First-principles data

We ran linear response in PBEsol on ScRh3B [Pm-3m] and found that its electron-phonon mass enhancement parameter λ is 0.29. When Ag5GaO2 [P-3m1] is calculated with linear response in PBEsol, the electron-phonon mass enhancement parameter λ is 0.14. We ran linear response in PBEsol on YTe2 [P4/nmm] and found that its electron-phonon mass enhancement parameter λ is 0.46. We ran linear response in PBEsol on PdPtPo2 [P-3m1] and found that its electron-phonon mass enhancement parameter λ is 0.56.